Simulation summary

| Compound | Functional | Remark | k_hop,down per path (T = 25 °C) [s⁻¹] | k_hop,down per path (T = 100 °C) [s⁻¹] | k_hop,down per path (T = 250 °C) [s⁻¹] | k_hop,down per path (T = 400 °C) [s⁻¹] |
|---|---|---|---|---|---|---|
| a single Ni adatom at an A step (with a square microfacet) of Pt(111) | transition-state theory on RPBE with PBEsol's prefactor | the same calculation in r2SCAN+rVV10 missed its lab check on barriers | 370000 | 9.1e+06 | 3.5e+08 | 2.7e+09 |
| one Sn adatom at the A step of Rh(111), the step with a square microfacet | transition-state theory on RPBE with PBEsol's prefactor | the same calculation in r2SCAN+rVV10 missed its lab check on barriers | 490000 | 9.6e+06 | 2.9e+08 | 1.9e+09 |